Calculated properties

gas-phase dissociative ionization e⁻ + Mg(NH2)(OtBu) → Mg(OtBu) + NH2⁺ + 2 e⁻ | CCSD(T)//ωB97X-D3(BJ) (remark: not checked against measurements) | thermochemical threshold Eth(0 K) 14.71 eV
gas-phase DEA reaction (SiCl3)2O + e⁻ → SiCl3OSiCl2 + Cl⁻, parent molecule: hexachlorodisiloxane | CCSD(T)//ωB97X-D3(BJ) (remark: not checked against measurements) | thermochemical threshold Eth(0 K) 1.30 eV
gas-phase dissociative electron attachment e⁻ + VEt3(OH) → VEt3 + OH⁻ | PBE0-D3(BJ)//ωB97X-D3(BJ) (remark: not checked against measurements) | thermochemical threshold Eth(0 K) 2.66 eV
gas-phase dissociative ionization e⁻ + ZrPh(OMe)3 → Zr(OMe)3⁺ + Ph + 2 e⁻ | r²SCAN-D4//ωB97X-D3(BJ) (remark: not checked against measurements) | thermochemical threshold Eth(0 K) 9.11 eV
gas-phase ion-pair formation e⁻ + Ti(tBu)(OMe)3 → Ti(OMe)3⁻ + tBu⁺ + e⁻ | ωB97M-V//ωB97X-D3(BJ) (remark: not checked against measurements) | thermochemical threshold Eth(0 K) 8.52 eV
gas-phase dissociative ionization e⁻ + Hf(NMe2)4 → Hf(NMe2)3 + NMe2⁺ (rearranged) + 2 e⁻ | ωB97M-V//ωB97X-D3(BJ) (remark: not checked against measurements) | thermochemical threshold Eth(0 K) 9.91 eV
gas-phase dissociative ionization e⁻ + CoCp(PMe3) → Co(PMe3) + Cp⁺ + 2 e⁻ | B2GP-PLYP-D3(BJ)//ωB97X-D3(BJ) (remark: not checked against measurements; a ground state's spin is unsure) | thermochemical threshold Eth(0 K) 12.36 eV
gas-phase dissociative ionization e⁻ + Ga(MeCp)Me → GaMe + MeCp⁺ + 2 e⁻ | CCSD(T)//ωB97X-D3(BJ) (remark: not checked against measurements; a ground state's spin is unsure) | thermochemical threshold Eth(0 K) 9.28 eV